[r2SCAN+rVV10] polar o-ZrO₂ co-doped on the cation sublattice with Sr (6.25%) and Nb (12.5%), stress-free, one quasi-random Zr26Nb4Sr2O64 cell, uniform polarization reversal with oxygen crossing the cation planes, through Pbcm: average anion displacement relative to the cations = 0.779 Å, average dynamical charge per anion along the switching path = -2.00 e
[r2SCAN+rVV10] Hf₀.₅Zr₀.₅O₂:Ca (Pca2₁, 6.25% cation-site substitution, 3.12% of O sites vacant for charge balance), (111) film at +2% biaxial strain, one quasi-random Hf15Zr15Ca2O62 cell, uniform polarization reversal with the polar and spacer layers swapping roles: average anion displacement relative to the cations = 0.428 Å, average dynamical charge per anion along the switching path = -1.98 e
[r2SCAN+rVV10] Hf₀.₅Zr₀.₅O₂:Sc (Pca2₁, 12.5% cation-site substitution, 3.12% of O sites vacant for charge balance), (111) film at +2% biaxial strain, one quasi-random Hf14Zr14Sc4O62 cell, uniform polarization reversal through the tetragonal structure (remark: the polar phase is strongly distorted): average anion displacement relative to the cations = 0.391 Å, average dynamical charge per anion along the switching path = -1.95 e
[r2SCAN+rVV10] polar orthorhombic (Pca21) HfO₂ with Ce on 12.5% of the cation sites, (111) film at 0% biaxial strain, one quasi-random Hf28Ce4O64 cell, uniform polarization reversal through the tetragonal structure: average anion displacement relative to the cations = 0.540 Å, average dynamical charge per anion along the switching path = -1.93 e
[r2SCAN+rVV10] polar orthorhombic (Pca21) HfO2 with Y on 6.25% of the cation sites, Gd on 6.25% of the cation sites and compensating vacancies on 3.12% of the O sites, stress-free, one quasi-random Hf28Y2Gd2O62 cell, uniform polarization reversal through the tetragonal structure: average anion displacement relative to the cations = 0.417 Å, average dynamical charge per anion along the switching path = -1.99 e
[r2SCAN+rVV10] polar orthorhombic (Pca21) Hf₀.₅Zr₀.₅O₂ with Ce on 12.5% of the cation sites, (001) film at -2% biaxial strain, one quasi-random Hf14Zr14Ce4O64 cell, uniform polarization reversal with oxygen crossing the cation planes, through Pbcm: average anion displacement relative to the cations = 0.745 Å, average dynamical charge per anion along the switching path = -1.99 e
[r2SCAN+rVV10] polar orthorhombic (Pca21) ZrO₂ with Sn on 6.25% of the cation sites, (111) film at +2% biaxial strain, one quasi-random Zr30Sn2O64 cell, uniform polarization reversal with oxygen crossing the cation planes, through Pbcm: average anion displacement relative to the cations = 0.788 Å, average dynamical charge per anion along the switching path = -2.04 e
[r2SCAN+rVV10] polar orthorhombic (Pca21) Hf0.5Zr0.5O2 with Ba on 3.12% of the cation sites and Ta on 6.25% of the cation sites, stress-free, one quasi-random Zr15Hf14Ta2BaO64 cell, uniform polarization reversal with oxygen crossing the cation planes, through Pbcm: average anion displacement relative to the cations = 0.691 Å, average dynamical charge per anion along the switching path = -2.03 e
[r2SCAN+rVV10] polar orthorhombic (Pca21) Hf0.5Zr0.5O2 with Sr on 3.12% of the cation sites and compensating vacancies on 1.56% of the O sites, (111) film at +2% biaxial strain, one quasi-random Zr16Hf15SrO63 cell, uniform polarization reversal with the polar and spacer layers swapping roles: average anion displacement relative to the cations = 0.500 Å, average dynamical charge per anion along the switching path = -1.96 e
[r2SCAN+rVV10] polar o-ZrO₂ co-doped on the cation sublattice with La (6.25%) and Nb (6.25%), (001) film at 0% biaxial strain, one quasi-random Zr28La2Nb2O64 cell, uniform polarization reversal through the tetragonal structure: average anion displacement relative to the cations = 0.553 Å, average dynamical charge per anion along the switching path = -1.98 e
[r2SCAN+rVV10] wurtzite GaN alloyed with Mg and Ge at 25% and 25% of the cation sites, respectively, stress-free, one quasi-random Ga24Mg12Ge12N48 cell, uniform polarization reversal through the layered hexagonal structure: average anion displacement relative to the cations = 1.257 Å, average dynamical charge per anion along the switching path = -2.98 e
[r2SCAN+rVV10] polar o-Hf₀.₅Zr₀.₅O₂ co-doped on the cation sublattice with Y (6.25%) and Ta (6.25%), (001) film at +2% biaxial strain, one quasi-random Hf14Zr14Y2Ta2O64 cell, uniform polarization reversal with the polar and spacer layers swapping roles: average anion displacement relative to the cations = 0.518 Å, average dynamical charge per anion along the switching path = -1.88 e
[r2SCAN+rVV10] Hf₀.₂₅Zr₀.₇₅O₂:Ca (Pca2₁, 6.25% cation-site substitution, 3.12% of O sites vacant for charge balance), stress-free, one quasi-random Zr23Hf7Ca2O62 cell, uniform polarization reversal with oxygen crossing the cation planes, through Pbcm: average anion displacement relative to the cations = 0.706 Å, average dynamical charge per anion along the switching path = -1.98 e
[r2SCAN+rVV10] polar orthorhombic (Pca21) ZrO2 with uncompensated vacancies on 3.12% of the O sites, (111) film at +2% biaxial strain, Zr32O62 cell, uniform polarization reversal with oxygen crossing the cation planes, through Pbcm: average anion displacement relative to the cations = 0.753 Å, average dynamical charge per anion along the switching path = -2.03 e
[r2SCAN+rVV10] HfO₂:Mg (Pca2₁, 6.25% cation-site substitution, 3.12% of O sites vacant for charge balance), (111) film at 0% biaxial strain, one quasi-random Hf30Mg2O62 cell, uniform polarization reversal with the polar and spacer layers swapping roles: average anion displacement relative to the cations = 0.507 Å, average dynamical charge per anion along the switching path = -1.96 e
[r2SCAN+rVV10] polar o-Hf₀.₅Zr₀.₅O₂ co-doped on the cation sublattice with La (3.12%) and P (3.12%), stress-free, one quasi-random Hf15Zr15LaPO64 cell, uniform polarization reversal with oxygen crossing the cation planes, through Pbcm: average anion displacement relative to the cations = 0.755 Å, average dynamical charge per anion along the switching path = -2.05 e
[r2SCAN+rVV10] polar orthorhombic (Pca21) HfO2 with Lu on 6.25% of the cation sites and compensating vacancies on 1.56% of the O sites, (001) film at -2% biaxial strain, one quasi-random Hf30Lu2O63 cell, uniform polarization reversal with the polar and spacer layers swapping roles: average anion displacement relative to the cations = 0.568 Å, average dynamical charge per anion along the switching path = -2.02 e
[r2SCAN+rVV10] polar orthorhombic (Pca21) ZrO2 with Sc on 3.12% of the cation sites and H on 1.56% of the anion sites, stress-free, one quasi-random Zr31ScO63H cell, uniform polarization reversal with the polar and spacer layers swapping roles: average anion displacement relative to the cations = 0.572 Å, average dynamical charge per anion along the switching path = -1.95 e
[r2SCAN+rVV10] HfO₂:Sr (Pca2₁, 6.25% cation-site substitution, 3.12% of O sites vacant for charge balance), (001) film at +2% biaxial strain, one quasi-random Hf30Sr2O62 cell, uniform polarization reversal with oxygen crossing the cation planes, through Pbcm: average anion displacement relative to the cations = 0.710 Å, average dynamical charge per anion along the switching path = -2.08 e
[r2SCAN+rVV10] oxygen-deficient ferroelectric o-phase HfO₂ (Pca2_1), uncompensated, O-site vacancy fraction 3.12%, (111) film at 0% biaxial strain, Hf32O62 cell, uniform polarization reversal through the tetragonal structure: average anion displacement relative to the cations = 0.603 Å, average dynamical charge per anion along the switching path = -1.94 e
[r2SCAN+rVV10] polar o-ZrO₂ co-doped on the cation sublattice with Sc (6.25%) and W (3.12%), stress-free, one quasi-random Zr29Sc2WO64 cell, uniform polarization reversal through the tetragonal structure: average anion displacement relative to the cations = 0.570 Å, average dynamical charge per anion along the switching path = -1.97 e
[r2SCAN+rVV10] HfO₂:La (Pca2₁, 6.25% cation-site substitution, 1.56% of O sites vacant for charge balance), (001) film at +2% biaxial strain, one quasi-random Hf30La2O63 cell, uniform polarization reversal through the tetragonal structure (remark: the tetragonal structure is no minimum here, so the path may pass by others): average anion displacement relative to the cations = 0.479 Å, average dynamical charge per anion along the switching path = -1.86 e
[r2SCAN+rVV10] polar o-Hf₀.₅Zr₀.₅O₂ co-doped on the cation sublattice with Y (3.12%) and P (3.12%), stress-free, one quasi-random Hf15Zr15YPO64 cell, uniform polarization reversal with oxygen crossing the cation planes, through Pbcm: average anion displacement relative to the cations = 0.761 Å, average dynamical charge per anion along the switching path = -2.05 e
[r2SCAN+rVV10] oxygen-deficient ferroelectric o-phase Hf₀.₅Zr₀.₅O₂ (Pca2_1), uncompensated, O-site vacancy fraction 1.56%, (001) film at +2% biaxial strain, one quasi-random Hf16Zr16O63 cell, uniform polarization reversal with oxygen crossing the cation planes, through Pbcm: average anion displacement relative to the cations = 0.717 Å, average dynamical charge per anion along the switching path = -2.10 e
[r2SCAN+rVV10] wurtzite-type ZnO substituted with sodium on 8.33% of the cation sites and compensating oxygen vacancies on 4.17% of the oxygen sites, stress-free, one quasi-random Zn44Na4O46 cell, uniform polarization reversal through the layered hexagonal structure: average anion displacement relative to the cations = 1.229 Å, average dynamical charge per anion along the switching path = -2.02 e